Computed values

compound & symmetry & case & theory & remark & result \\
\hline
IrRhNi$_2$Al$_4$ & - & (11-20) film, about 8 Å thick ({110} on the underlying cubic axes), with Co for the outermost Al & r2SCAN meta-GGA & - & D(E) averaged from about 0.2 eV below to about 0.2 eV above E$_F$ 0.673 states/eV per atom; spin polarization near E$_F$ -39.94 %; largest single-site spin moment (m$_{max}$) 2.086 Bohr magnetons \\
Cu$_3$Si & - & (0001) film, about 8 Å thick, with Pd for the outermost Cu & BLYP & doubtful & D(E) averaged from about 0.2 eV below to about 0.2 eV above E$_F$ 0.424 states/eV per atom \\
BaLaBi & I4/mmm & (100) surface, 9.9 Å film & r2SCAN meta-GGA & - & D(E) averaged from about 0.2 eV below to about 0.2 eV above E$_F$ 1.155 states/eV per atom \\
SrPtZn & Pnma & (010) facet, 4.4 Å film & r2SCAN meta-GGA & - & D(E) averaged from about 0.2 eV below to about 0.2 eV above E$_F$ 0.246 states/eV per atom \\
Zr$_3$N$_2$ & R$\bar{3}$c & (0001) facet, 7.8 Å film & r2SCAN meta-GGA & - & D(E) averaged from about 0.2 eV below to about 0.2 eV above E$_F$ 0.460 states/eV per atom \\
Sc$_2$ZrN$_3$ & Immm & (001) facet, 19.1 Å film & HSE06 hybrid DFT & - & D(E) averaged from about 0.2 eV below to about 0.2 eV above E$_F$ 0.207 states/eV per atom \\
TiPo & P6$_3$/mmc & - & DFT (PBEsol) & - & D(E) averaged from about 0.2 eV below to about 0.2 eV above E$_F$ 0.683 states/eV per atom; mean Fermi speed 2.080 10⁵ m/s \\
TaSnSSe$_3$ & Pm & - & r²SCAN+D3(BJ) & - & D(E) averaged from about 0.2 eV below to about 0.2 eV above E$_F$ 0.395 states/eV per atom \\
YNiGe3 & Cmmm & (100) surface, 8.1 Å film & HISS & - & D(E) averaged from about 0.2 eV below to about 0.2 eV above E$_F$ 0.344 states/eV per atom \\
CaNi$_4$Ge$_6$ & I$\bar{4}$2m & (001) facet, 8.7 Å film & MVS & - & D(E) averaged from about 0.2 eV below to about 0.2 eV above E$_F$ 0.416 states/eV per atom \\
Ti$_6$CuTe$_2$ & - & (10-10) film, about 12 Å thick (on the ordered crystal's own axes), with Hf for the outermost Ti & DFT (PBEsol) & - & D(E) averaged from about 0.2 eV below to about 0.2 eV above E$_F$ 1.055 states/eV per atom; spin polarization near E$_F$ 2.35 %; largest single-site spin moment (m$_{max}$) 0.396 Bohr magnetons \\
RhAg$_2$Zn$_5$ & I4/mmm & (100) facet, 7.8 Å film & DFT-LDA & doubtful & D(E) averaged from about 0.2 eV below to about 0.2 eV above E$_F$ 0.251 states/eV per atom \\
bcc Ta & - & (311) facet, 4.5 Å film & r2SCAN meta-GGA & - & D(E) averaged from about 0.2 eV below to about 0.2 eV above E$_F$ 1.053 states/eV per atom \\
Sc$_4$SiPS$_2$ & I$\bar{4}$m2 & (100) facet, 5.2 Å film & HSE06 hybrid DFT & doubtful & D(E) averaged from about 0.2 eV below to about 0.2 eV above E$_F$ 0.345 states/eV per atom \\
Fe$_4$PdNi$_7$ & P$\bar{1}$ & (001) facet, 6.1 Å film & DFT (PBEsol) & - & D(E) averaged from about 0.2 eV below to about 0.2 eV above E$_F$ 1.091 states/eV per atom; spin polarization near E$_F$ -72.41 %; largest single-site spin moment (m$_{max}$) 2.944 Bohr magnetons \\
ZrTaSi & I4/mmm & (001) facet, 21.9 Å film & HSE03 & - & D(E) averaged from about 0.2 eV below to about 0.2 eV above E$_F$ 0.477 states/eV per atom \\
AsTe$_2$ & P$\bar{3}$m1 & (0001) facet, 10.9 Å film & r2SCAN meta-GGA & - & D(E) averaged from about 0.2 eV below to about 0.2 eV above E$_F$ 1.097 states/eV per atom \\
BaTiPt & P4/nmm & (100) surface, 11.3 Å film & MS-PBEl & - & D(E) averaged from about 0.2 eV below to about 0.2 eV above E$_F$ 1.447 states/eV per atom \\
Sc$_5$Bi & Cmmm & (100) facet, 4.5 Å film & r2SCAN meta-GGA & - & D(E) averaged from about 0.2 eV below to about 0.2 eV above E$_F$ 1.841 states/eV per atom \\
Mg$_2$In$_3$ & R$\bar{3}$m & (10$\bar{1}$1) facet, 11.5 Å film & HISS & - & D(E) averaged from about 0.2 eV below to about 0.2 eV above E$_F$ 0.342 states/eV per atom \\
Sc$_2$InS & R3m & (11$\bar{2}$0) facet, 7.0 Å film & rev-vdW-DF2 & - & D(E) averaged from about 0.2 eV below to about 0.2 eV above E$_F$ 0.867 states/eV per atom \\
Ta$_5$Ru & P4/mmm & (110) facet, 4.5 Å film & DFT (PBEsol) & - & D(E) averaged from about 0.2 eV below to about 0.2 eV above E$_F$ 1.286 states/eV per atom \\
YRh2Zn4 & P42/mnm & (100) surface, 14.7 Å film & DFT-LDA & - & D(E) averaged from about 0.2 eV below to about 0.2 eV above E$_F$ 0.377 states/eV per atom \\
Rb$_2$NbBr$_2$I$_4$ & C2/m & - & HSE06 hybrid DFT & doubtful: a missing or small moment may come from starting with too little spin, or none & D(E) averaged from about 0.2 eV below to about 0.2 eV above E$_F$ 0.461 states/eV per atom \\